Simulation summary

## c-Si, Sb–vacancy defect pair (Sb_Si–V_Si), overall spin moment 0 μB when the defect charge is +1, 1 μB when it is 0
HSE06 hybrid DFT results
remark: the spin is unsure
ΔQ in the one-dimensional configuration coordinate diagram (+1/0): 1.66 amu^½ Å
maximum atomic displacement between charge states +1 and 0: 0.21 Å

## monoclinic HfO2, Zr–vacancy defect pair (Zr_Hf–V_O), at the O site with 4 Hf neighbors (average distance 2.20 Å), spin moment 0 μB in the 0 charge state and 1 μB in the -1 charge state
r2SCAN meta-GGA results
ΔQ in the one-dimensional configuration coordinate diagram (0/-1): 1.92 amu^½ Å
maximum atomic displacement between charge states 0 and -1: 0.11 Å

## 4H-SiC (P63mc), Re on Si's site, on the hexagonal site of Si, net spin 1 μB at charge 0 and 0 μB at charge -1
DD-r²SCAN results
ΔQ in the one-dimensional configuration coordinate diagram (0/-1): 0.83 amu^½ Å
maximum atomic displacement between charge states 0 and -1: 0.06 Å

## beta-N4Si3, Si-site Mn (Mn_Si), overall spin moment 4 μB when the defect charge is -1, 5 μB when it is -2
HISS results
ΔQ in the one-dimensional configuration coordinate diagram (-1/-2): 1.05 amu^½ Å
maximum atomic displacement between charge states -1 and -2: 0.12 Å

## α-quartz O2Si, Si-site Ir (Ir_Si), overall spin moment 1 μB when the defect charge is -2, 2 μB when it is -3, metastable arrangement when it is -2
HSE06 hybrid DFT results
remark: the spin is unsure; an unsure charge correction
ΔQ in the one-dimensional configuration coordinate diagram (-2/-3): 4.41 amu^½ Å
maximum atomic displacement between charge states -2 and -3: 0.39 Å

## wurtzite GaN (P6_3mc), Ga-site Re (Re_Ga), overall spin moment 1 μB when the defect charge is +3, 2 μB when it is +2
DD-r²SCAN results
ΔQ in the one-dimensional configuration coordinate diagram (+3/+2): 1.27 amu^½ Å
maximum atomic displacement between charge states +3 and +2: 0.07 Å